Computed values

Q: What does DFT (PBEsol) give for Si self-diffusion along the Σ7 (321)[-111] symmetric tilt grain boundary in diamond-cubic Si (charge 0) (remark: not checked against measurements)?
A: The V_Si formation energy is 0.79 eV and the formation energy of the Si self-interstitial atom (SIA) is 1.40 eV.

Task: estimate the r2SCAN molecular dynamics result for one impact of a neutral 25 eV Ar atom on SiO2(101) (α-cristobalite) with OCH3 at 4.9 per nm² (incident along the normal, on a line that passes 2.00 Å from H 1.9 Å above the top and 1.51 Å from H 0.6 Å above the top, slab at 0 K, depths below the host's highest atom, negative above it) (remark: the total energy wasn't well conserved; one trajectory, not a mean).
Answer: lattice kinetic energy of the slab at time 1.2 fs 0.00 eV, lattice kinetic energy of the slab at time 7.1 fs 0.00 eV, lattice kinetic energy of the slab at time 13 fs 0.01 eV, lattice kinetic energy of the slab at time 19 fs 0.09 eV, lattice kinetic energy of the slab at time 25 fs 0.37 eV and lattice kinetic energy of the slab at time 31.1 fs 0.92 eV

Task: estimate the HSE06 ΔSCF result for an O atom (bonded to 2 Al at 1.70 to 1.72 Å with an angle of 145°; 2.6 Å from the defect's centre; 1.8 Å into the amorphous Al2O3 from the interface) at an O vacancy (charge 0; 0.6 Å into the amorphous In3GaZn2O8 from the interface) in a stack of amorphous Al2O3 on amorphous In3GaZn2O8 (remark: atoms' shifts narrowly missed their lab check; one small model of the interface).
Answer: O 1s CLS vs. the same atom with the defect absent 0.05 eV

Q: What does r2SCAN meta-GGA give for the 12 O atoms (those within 4 Å of the defect) at an O vacancy (charge +2; the missing O was bonded to 2 In and 1 Ga; nearest metals Ga at 2.1 Å, In at 2.2 Å, In at 2.3 Å, In at 3.1 Å and Zn at 3.4 Å) in amorphous mixed oxide of indium, gallium and zinc in the atomic proportions 3:1:1 (remark: not checked against measurements; a learned potential made the glass; without the cell's charged background, about 0.2 eV higher per unit of positive charge)?
A: The initial-state ⟨E_B(defect) − E_B(no defect)⟩ for the O 1s level of the same atoms is 0.08 eV.

Q: What does r2SCAN meta-GGA give for an O atom (bonded to 1 In and 3 Zn; 3.03 Å from the defect) at an O vacancy (charge +2; the missing O was bonded to 2 In and 2 Zn; nearest metals In at 2.4 Å, In at 2.4 Å, Zn at 2.5 Å, Zn at 2.5 Å and Zn at 2.8 Å) in amorphous ternary oxide containing indium and zinc in a mole ratio of 1 to 2 (remark: such values missed their lab check; a learned potential made the glass; includes a lasting rearrangement of the glass)?
A: The ¹⁷O quadrupolar coupling constant C_Q is 1.34 MHz and the η_Q is 0.42.

Task: estimate the rev-vdW-DF2 result for the reaction HfCpNCl2* → HfCpNCl* + Cl* on Hf/N-terminated HfN(100) (remark: this method puts whole depositions too far uphill).
Answer: ΔE of reaction with adsorbates at infinite separation -0.23 eV

Q: What does r2SCAN+rVV10 give for the reaction Ga-O + H2 → Ga-H + H-O of one molecule with one Ga-O bond in amorphous phase of Ga2O3 (at one 1.84 Å bond picked as typical, with the attacked Ga bonded to 5 O, and the leaving O to 3 Ga at angles of 99° and 129° to the bond) (remark: not checked against measurements; a learned potential made the glass; the search is unsure in glasses with a metal)?
A: The relative energy ΔE of the reactant complex (free gas + empty glass = 0) is 0.03 eV.

Q: What does r2SCAN+rVV10 give for initially clean GaAs(110) after adsorption of 1.5 F atoms per nm² (1.35 nm² cell) (remark: a rebuilt layer, which a real surface needn't reach)?
A: The avg. Bader partial charge, added F on 2 Ga is -0.77 e and the d(F-Ga), mean for added F bonded to 2 Ga is 1.924 Å.

Task: estimate the rev-vdW-DF2 result for the band of the symmetric Mo-C stretch of CH2 bonded to C and three Mo (mixed with the skeletal bend at CH2 bonded to C and three Mo; skeletal bend at Mo bonded to C and 10 Mo; one mode per cell) at the reacting site before the step Et* → CH2=CH2* + H* (earlier: Et is adsorbed alone) on clean Mo(110) surface (1.1 nm² cell).
Answer: average length of the stretching bonds 2.283 Å

Task: estimate the optB86b-vdW on r2SCAN geometries result for solute Rh atoms in CW (P-6m2) (rich limits set by the pure elements or spontaneous vacancies, ignoring other compounds) (remark: the same calculation in r2SCAN missed its lab check).
Answer: equilibrium activation energy for diffusion by the W vacancy mechanism, relative to its most stable site (W-rich limit) 9.87 eV and Q (V_W mechanism, equilibrium, C-rich, from the most stable site) 9.38 eV

Task: estimate the HSE06 on r2SCAN geometries result for the O atom (of those within 4 Å) whose 1s level changes most at an O vacancy holding one H (charge -1; with two electrons trapped on metals) in amorphous mixed oxide of indium, gallium and zinc in the atomic proportions 4:1:1 (remark: such values missed their lab check; a learned potential made the glass; most sites may ionize in a larger cell; some sites aren't minima in HSE06; some sites include a lasting rearrangement of the glass; most sites are probably less stable than at charge +1).
Answer: average magnitude of C_Q = e²qQ/h for ¹⁷O over the 5 sites with a bonding environment of 3 In and 1 Ga 2.71 MHz and size of the quadrupole coupling C_Q of ¹⁷O, mean over the 3 sites where it's bonded to 4 In 2.44 MHz

Q: What does r2SCAN+rVV10//rev-vdW-DF2 give for HCl adsorbed on Al-terminated γ-TiAl(110) precovered with 11.0 Cl per nm² (1.37 nm² cell) (remark: the same calculation in rev-vdW-DF2 missed its lab check on clean surfaces; the surface itself rearranges; the layer rearranges into a lower form than its reference; may include a further rebuilding of the surface; the layer is metastable; the slab's lower magnetic state isn't used)?
A: The E_ad (negative = bound) is -0.19 eV and the shift in adsorption energy vs. the clean surface (positive if weaker) is 0.05 eV.

Q: What does transition-state theory on RPBE with r2SCAN+rVV10's prefactor give for an individual F atom on the (110) surface of Al (remark: the same calculation in r2SCAN+rVV10 missed its lab check on barriers)?
A: The surface-diffusion hop rate per path, lowest-barrier direction, 25 °C is 4.9e+07 s⁻¹, the surface-diffusion hop rate per path, lowest-barrier direction, 100 °C is 4.3e+08 s⁻¹, the surface-diffusion hop rate per path, lowest-barrier direction, 250 °C is 5.2e+09 s⁻¹ and the surface-diffusion hop rate per path, lowest-barrier direction, 400 °C is 2.1e+10 s⁻¹.

Task: estimate the r2SCAN on HSE06 geometries result for Tc on the Ti site in rutile O2Ti (P4_2/mnm) (charge +2, spin 1/2, about C2 symmetry, nucleus: Ti with 6 O at 1.93 to 2.07 Å, 3.63 Å from the atom with the most spin, mean of 4 alike) (remark: hardly checked against measurements for such a metal; in a test radical the isotropic part was over 25% off the all-electron value).
Answer: isotropic hyperfine parameter a for ⁴⁷Ti -3.57 MHz and A_dip(⁴⁷Ti) (A∥ = A_iso + 2A_dip) -0.43 MHz

Q: What does HSE06 on r2SCAN geometries give for an O atom (bonded to 3 Ga; 3.06 Å from the defect) at an O vacancy holding one H (charge +1; as H on metal; the missing O was bonded to 2 Ga and 1 Zn; nearest metals Ga at 1.7 Å, Zn at 2.0 Å, Ga at 2.5 Å, Ga at 2.8 Å and Ga at 3.2 Å) in amorphous ternary oxide containing gallium and zinc in a mole ratio of 5 to 1 (remark: such values missed their lab check; a learned potential made the glass)?
A: The ¹⁷O quadrupolar coupling constant C_Q is 5.42 MHz.

Task: estimate the r2SCAN meta-GGA result for a defect pair of Ba on the Hf site and S on the O site in monoclinic HfO2 (P2_1/c) (charge +4, at a 3-fold site of O, C1 symmetry, atom: the defect's S, with 3 O, 3 Hf and 1 Ba as neighbours).
Answer: largest eigenvalue of the on-site force-constant matrix (all other atoms held fixed) 51.1 eV/Å², intermediate principal value of the onsite force-constant tensor Φ_ii (all other atoms clamped) 44.6 eV/Å² and on-site force constant along the softest direction (all other atoms fixed) 36.8 eV/Å²